DFT results

Q: What does r2SCAN+SOC give for AgP<sub>2</sub> (silver diphosphide) (P2<sub>1</sub>/c, monoclinic) (remark: The undoped crystal's own electrons and holes change the coefficient by 10 μV/K or more up to 10¹⁸ per cm³ at 900 K, and the second set's often at heavier doping and lower temperature too. Those values hang on the gap, and on giving electrons and holes the same relaxation time. r2SCAN usually makes a gap too narrow. HSE06 gives these bands a gap of 1.23 eV)?
A: The intrinsic σ/τ along the most conductive axis at 600 K is 0.0023 ×10¹⁸ per Ω m s, the intrinsic σ/τ along the most conductive axis at 900 K is 0.063 ×10¹⁸ per Ω m s, the σ/τ (no doping, second principal direction, T = 600 K) is 0.0022 ×10¹⁸ per Ω m s, the σ/τ (no doping, second principal direction, T = 900 K) is 0.062 ×10¹⁸ per Ω m s, the undoped electrical conductivity over relaxation time along the third principal axis at 600 K is 0.0011 ×10¹⁸ per Ω m s and the undoped electrical conductivity over relaxation time along the third principal axis at 900 K is 0.032 ×10¹⁸ per Ω m s.

Q: What does HSE06+SOC give for hexagonal Mo₃RbSe₃ (P6₃/m)?
A: The undoped electrical conductivity over relaxation time at 300 K is 60 ×10¹⁸ per Ω m s, the undoped electrical conductivity over relaxation time at 600 K is 72 ×10¹⁸ per Ω m s and the undoped electrical conductivity over relaxation time at 900 K is 73 ×10¹⁸ per Ω m s.

Task: estimate the r2SCAN+SOC result for Sr<sub>2</sub>GaGeN (P2<sub>1</sub>/m, monoclinic) (remark: The undoped crystal's own electrons and holes change the coefficient by 10 μV/K or more up to 10¹⁸ per cm³ at 300 K, up to 10¹⁹ at 600 K and up to 10²⁰ at 900 K, and the second set's often at heavier doping and lower temperature too. Those values hang on the gap, and on giving electrons and holes the same relaxation time. r2SCAN usually makes a gap too narrow. HSE06 gives these bands a gap of 0.50 eV).
Answer: undoped electrical conductivity over relaxation time along the third principal axis at 300 K 0.010 ×10¹⁸ per Ω m s, undoped electrical conductivity over relaxation time along the third principal axis at 600 K 0.21 ×10¹⁸ per Ω m s and undoped electrical conductivity over relaxation time along the third principal axis at 900 K 0.69 ×10¹⁸ per Ω m s

Q: What does HSE06+SOC give for In<sub>4</sub>SiS<sub>4</sub> (Cc, monoclinic)?
A: The undoped electrical conductivity over relaxation time at 600 K is 0.00010 ×10¹⁸ per Ω m s and the undoped electrical conductivity over relaxation time at 900 K is 0.0081 ×10¹⁸ per Ω m s.

Task: estimate the r2SCAN+SOC result for K2Hg3Ge2S8 (C2).
Answer: undoped electrical conductivity over relaxation time at 900 K 7.7e-05 ×10¹⁸ per Ω m s

Task: estimate the r2SCAN+SOC result for Ba2GeP2 (P21/c) (remark: The undoped crystal's own electrons and holes change the coefficient by 10 μV/K or more up to 10¹⁸ per cm³ at 600 K and up to 10¹⁹ at 900 K, and the second set's often at heavier doping and lower temperature too. Those values, of which some even have their sign reversed, hang on the gap, and on giving electrons and holes the same relaxation time. r2SCAN usually makes a gap too narrow. HSE06 gives these bands a gap of 0.94 eV).
Answer: undoped electrical conductivity over relaxation time at 600 K 0.010 ×10¹⁸ per Ω m s and undoped electrical conductivity over relaxation time at 900 K 0.17 ×10¹⁸ per Ω m s

Task: estimate the HSE06+SOC result for ordered Cd<sub>0.2</sub>Zn<sub>0.8</sub>Se (R3m, rhombohedral).
Answer: ratio of a-axis electrical conductivity to relaxation time at 900 K without doping 5.9e-05 ×10¹⁸ per Ω m s and undoped conductivity σ along lattice vector c divided by scattering time τ at 900 K 5e-05 ×10¹⁸ per Ω m s

Task: estimate the r2SCAN+SOC result for B2 ZrZn (remark: The undoped crystal's own electrons and holes change the coefficient by 10 μV/K or more up to 10²¹ per cm³ at 300 K, up to 10²¹ at 600 K and up to 10²¹ at 900 K, and the second set's often at heavier doping and lower temperature too. Those values hang on the overlap, and on giving electrons and holes the same relaxation time. HSE06 gives these bands no gap).
Answer: undoped electrical conductivity over relaxation time at 300 K 72 ×10¹⁸ per Ω m s, undoped electrical conductivity over relaxation time at 600 K 87 ×10¹⁸ per Ω m s and undoped electrical conductivity over relaxation time at 900 K 110 ×10¹⁸ per Ω m s

Q: What does r2SCAN+SOC give for MgGe<sub>2</sub>Se<sub>3</sub> (Immm, orthorhombic) (remark: The undoped crystal's own electrons and holes change the coefficient by 10 μV/K or more up to 10¹⁹ per cm³ at 900 K, and the second set's often at heavier doping and lower temperature too. Those values hang on the gap, and on giving electrons and holes the same relaxation time. r2SCAN usually makes a gap too narrow. HSE06 gives these bands a gap of 0.88 eV)?
A: The ratio of a-axis electrical conductivity to relaxation time at 600 K without doping is 0.0050 ×10¹⁸ per Ω m s, the ratio of a-axis electrical conductivity to relaxation time at 900 K without doping is 0.12 ×10¹⁸ per Ω m s, the ratio of b-axis electrical conductivity to relaxation time at 600 K without doping is 0.035 ×10¹⁸ per Ω m s, the ratio of b-axis electrical conductivity to relaxation time at 900 K without doping is 0.59 ×10¹⁸ per Ω m s, the undoped conductivity σ along lattice vector c divided by scattering time τ at 600 K is 0.0044 ×10¹⁸ per Ω m s and the undoped conductivity σ along lattice vector c divided by scattering time τ at 900 K is 0.092 ×10¹⁸ per Ω m s.

Q: What does HSE06+SOC give for Ca<sub>4</sub>SbAsO (I4mm, tetragonal)?
A: The undoped electrical conductivity over relaxation time at 900 K is 0.00012 ×10¹⁸ per Ω m s.

Task: estimate the r2SCAN+SOC result for BiCuO<sub>3</sub> (Pnma, orthorhombic) (remark: The undoped crystal's own electrons and holes change the coefficient by 10 μV/K or more up to 10¹⁸ per cm³ at 600 K and up to 10²⁰ at 900 K, and the second set's often at heavier doping and lower temperature too. Those values, of which some even have their sign reversed, hang on the gap, and on giving electrons and holes the same relaxation time. r2SCAN usually makes a gap too narrow. HSE06 gives these bands a gap of 1.58 eV).
Answer: undoped electrical conductivity over relaxation time at 600 K 0.0073 ×10¹⁸ per Ω m s and undoped electrical conductivity over relaxation time at 900 K 0.15 ×10¹⁸ per Ω m s

Task: estimate the DFT-HSE06 result for NaCl-type neodymium nitride.
Answer: undoped electrical conductivity over relaxation time at 300 K 5.8e-05 ×10¹⁸ per Ω m s, undoped electrical conductivity over relaxation time at 600 K 0.045 ×10¹⁸ per Ω m s and undoped electrical conductivity over relaxation time at 900 K 0.56 ×10¹⁸ per Ω m s